SrLaFeSnO6 [Pc, #7] | r2SCAN+U, with HSE06's ε∞ | maximum electromechanical coupling coefficient k_t² 0.3 % | maximum longitudinal piezoelectric voltage coefficient 10.1 mV m/N | maximum piezoelectric energy-harvesting FOM (e31,f)²/(ε_0ε_r) 0.5 GPa | max. thickness-shear k² 0.3 %
Na2LiMn(CO3)(PO4) [P1, #1] | r2SCAN+U, with HSE06's ε∞ | maximum electromechanical coupling coefficient k_t² 2.8 % | maximum longitudinal piezoelectric voltage coefficient 129.0 mV m/N
YAgTe2 [P-421m] | r2SCAN+rVV10 | maximum electromechanical coupling coefficient k_t² 0.6 % | maximum longitudinal piezoelectric coefficient d_33 4.0 pC/N | largest e_33 over all crystal orientations 0.28 C m⁻² | max. clamped-film piezoelectric constant e31,f 0.55 C m⁻² | maximum longitudinal piezoelectric voltage coefficient 25.6 mV m/N | maximum piezoelectric energy-harvesting FOM (e31,f)²/(ε_0ε_r) 2.1 GPa
ordered Mg0.75Zn0.25Te [P-43m, #215] | r2SCAN+rVV10 | maximum electromechanical coupling coefficient k_t² 0.3 % | maximum longitudinal piezoelectric coefficient d_33 2.9 pC/N | largest e_33 over all crystal orientations 0.12 C m⁻² | max. clamped-film piezoelectric constant e31,f 0.11 C m⁻² | maximum longitudinal piezoelectric voltage coefficient 40.1 mV m/N | maximum piezoelectric energy-harvesting FOM (e31,f)²/(ε_0ε_r) 0.2 GPa